Simulation summary

Within LAK on r2SCAN geometries, a Ga atom (bonded to 5 O; 3.47 Å from the defect) at interstitial H (charge -1; as a hydroxyl; nearest metals Ga at 2.4 Å, Ga at 2.5 Å, Zn at 2.8 Å, Ga at 2.9 Å and Ga at 3.0 Å) in a-Ga-Zn-O (cation ratio Ga:Zn = 5:1) (remark: such values missed their lab check; a learned potential made the glass; metals trap two of the electrons; includes a lasting rearrangement of the glass) is found to have a ⁷¹Ga quadrupole coupling C_Q (eQV_zz/h) of 7.1 MHz.